Formula & Space group & Method & Colour CIELAB (L*) & Colour CIELAB (a*) & Colour CIELAB (b*) & Colour CIELAB (C*) \\
\hline
Ba2GeSiZn2 & P4mm & r²SCAN & 78 & -3 & 2 & 3 \\